{"compound": "Pd6PtAu2 intermetallic", "space_group": "C2/m, #12", "method": "r2SCAN meta-GGA", "sizes of spin moments (with spin-orbit coupling, Pd) [μB]": 0.00, "sizes of spin moments (with spin-orbit coupling, Pt) [μB]": 0.00, "net spin moment (with spin-orbit coupling) [μB per formula unit]": 0.00}
{"compound": "BaCuFeCmO5", "space_group": "P4mm, #99", "method": "r2SCAN+U", "sizes of spin moments (with spin-orbit coupling, Cu) [μB]": 0.50, "sizes of spin moments (with spin-orbit coupling, Fe) [μB]": 3.69, "sizes of spin moments (with spin-orbit coupling, Cm) [μB]": 6.28}
{"compound": "PuAgRbSe2S", "space_group": "P2_1/m, #11", "method": "r2SCAN+rVV10", "sizes of spin moments (with spin-orbit coupling, Pu) [μB]": 3.95}
{"compound": "IrMgAsO6", "space_group": "P-31c, #163", "method": "r2SCAN meta-GGA", "sizes of spin moments (with spin-orbit coupling, Ir) [μB]": 0.67}